Simulation summary

DFT (PBE) gives HfSiO4 [I41/amd] a bulk modulus K of 218 GPa.
SCAN predicts that Sb substituting for Ge (Sb_Ge) (next to 4 Ge) in Ge₃C [P3m1] (1 of 27 replaced) has a density of states N(E) averaged over approximately EF ± 0.4 eV of 0.213 states/eV per atom.